Computed values

Compound  Symmetry  System  Method  Remark  Result
Pd₅NiGe₃  Amm2  -  DFT (PBEsol)  -  formation energy -0.54 eV/atom
SnGe3Se8  P-4  -  PET-MAD-S 1.6 (machine-learned potential)  -  cell volume per atom 28.9 Å³ per atom
PbSnBi₂  P3m1  +1.5% (0001) biaxial strain, out-of-plane dimension fixed  DFT (PBE)  -  density of states within about 0.2 eV of the Fermi energy 0.286 states/eV per atom; E(ε) − E(0) 2.078 meV per atom; average in-plane stress (tensile positive) 0.565 GPa
HfGeO₄  P4̄m2  -  MACE-MPA-0 (machine-learned potential)  -  stiffness matrix element C11 271.6 GPa; stiffness matrix element C12 268.9 GPa; stiffness matrix element C13 64.08 GPa; stiffness matrix element C33 162.6 GPa; stiffness matrix element C44 -293.5 GPa
K₂TaNbO₆  P4/mmm  at 8 GPa  DFT (PBEsol)  -  cell volume per atom 12.2 Å³ per atom
Ce₂YScO₆  P3m1  at 8 GPa  DFT (PBE)  -  magnetic moment 0.20 μ_B/atom
Sr₂HfTiO₆  Amm2  -  WC  doubtful: it includes the strain energy of another functional's geometry  formation energy -3.33 eV/atom
Heusler VFe₂Al  -  uniaxial strain ∥ [001]: -4.5%, transverse dimensions constant  PET-OMat-S (machine-learned potential)  -  E(ε) − E(0) 32.57 meV per atom; uniaxial stress σ (positive in tension) -21.15 GPa